First-principles data

ZnSnBi2 (I-42d), Sc substituting for Sn, 1 in 8
functional: HSE
DOS near E_F (about ±0.4 eV): 0.187 states/eV per atom

MnFeGe (P-62m, no. 189), neutral germanium vacancy (VGe) (next to 6 Fe and 3 Mn), calculated in a cell of 27 atoms
functional: r²SCAN
DOS near E_F (about ±0.4 eV): 0.556 states/eV per atom
spin polarization near the Fermi level: -52.32 %
net spin magnetic moment per cell: 49.51 μB
largest single-site spin moment (m_max): 3.350 μB

Zr3Pd4Sb4 (P1)
functional: DFT-LDA
DOS near E_F (about ±0.4 eV): 0.363 states/eV per atom

Ca4SnP (P4/mmm, no. 123), neutral tin vacancy (VSn), calculated in a cell of 24 atoms
functional: GGA-PBEsol
DOS near E_F (about ±0.4 eV): 0.541 states/eV per atom

TaFe4Au (F-43m), In substituting for Au, 1 in 4
functional: revTPSS
DOS near E_F (about ±0.4 eV): 0.839 states/eV per atom
spin polarization near the Fermi level: -20.57 %
net spin magnetic moment per cell: 27.56 μB
largest single-site spin moment (m_max): 1.934 μB

Ta2WAlC2 (P3m1), neutral Al vacancy (next to 6 Al, 3 Ta and 3 W), 48-atom cell
functional: GGA-PBEsol
DOS near E_F (about ±0.4 eV): 0.346 states/eV per atom

Cr3HfTi2N6 (P3m1, no. 156), neutral nitrogen vacancy (VN) (site 4 of 6), calculated in a cell of 48 atoms
functional: r2SCAN+rVV10
DOS near E_F (about ±0.4 eV): 0.308 states/eV per atom
spin polarization near the Fermi level: -3.28 %
net spin magnetic moment per cell: 31.2 μB
largest single-site spin moment (m_max): 2.570 μB

Nb2Se (P4/nmm)
functional: HSE06+D3(BJ)
DOS near E_F (about ±0.4 eV): 0.399 states/eV per atom